DFT results

When Na5Ce2F12 (C2/m) is calculated with r²SCAN+U, the magnetic moment is 0.05 μ_B/atom.
When Mo4Mn3 (P6/mmm) is calculated with r2SCAN, the magnetic moment is 0.00 μ_B/atom.
When Ni₂VS₄ (Imma, #74) is calculated with r2SCAN, the magnetic moment is 0.16 μ_B/atom.
When TiNb3O2Cl7 (C2/c) is calculated with r²SCAN+U, the magnetic moment is 0.08 μ_B/atom.
We ran r2SCAN on MgNiPd14 (Amm2) and found that its magnetic moment is 0.33 μ_B/atom.
When K3Sr2PdO6 (C2/m) is calculated with r2SCAN, the magnetic moment is 0.08 μ_B/atom.
When CsTl₂U₃Se₈ (Cm, #8) is calculated with r²SCAN+rVV10, the magnetic moment is 0.36 μ_B/atom.
When La₃Cr₂N₆ (I4/mmm, #139) is calculated with r2SCAN, the magnetic moment is 0.00 μ_B/atom.
When Mn₂RuIr (P4/mmm, #123) is calculated with r2SCAN, the magnetic moment is 0.00 μ_B/atom.
When CaCu₂F₆ (C2/m, #12) is calculated with r2SCAN, the magnetic moment is 0.00 μ_B/atom.
We ran r2SCAN on TlPu₂S₆ (Immm, #71) and found that its magnetic moment is 1.00 μ_B/atom.
When CuCoTeO₆ (Pc, #7) is calculated with r²SCAN+U, the magnetic moment is 0.00 μ_B/atom.